Computed values

Formula & Symmetry & System & Functional & Calculated minimum direct band gap [eV] \\
\hline
SnRaF6 & No. 148 & at 12 GPa & DFT (PBEsol) & 5.387 \\
CuSr2O2Br & No. 166 & - & r2SCAN meta-GGA & 2.877 \\